Simulation summary

We ran HSE06 on Y2ZnPt3 (#166) and found that its calculated band gap is 0.00 eV.

We ran PBEsol on Pb3Sn3Se2Te4 (#12) (+3% biaxial strain parallel to (010), zero out-of-plane strain) (remark: doubtful: the gap is so narrow that the bands may be crossed or inverted) and found that its calculated band gap is 0.02 eV.

We ran BEEF-vdW on Ba2Rh (#186) and found that its calculated band gap is 0.00 eV.

When Ti3Sn (Pmmn) (on the lattice of Ti3Al) is calculated with HISS, the calculated band gap is 0.00 eV.

We ran HSE06 on Ta3NbV2C6 (P4mm) and found that its calculated band gap is 0.00 eV.

We ran MS1 on LiNbO3-type lithium metatantalate (remark: doubtful: the cell may not be fully relaxed) and found that its calculated band gap is 4.23 eV. When it is measured, the band gap is 4.6 eV.

When Cu2SiO4 (#122) (+1.6% biaxial strain parallel to (001)) is calculated with r2SCAN, the calculated band gap is 0.00 eV.

When AlB2P3 (#156) (+1.5% [0001] uniaxial strain, lateral dimensions fixed) is calculated with TPSS (remark: doubtful: the gap is so narrow that the bands may be crossed or inverted), the calculated band gap is 0.14 eV.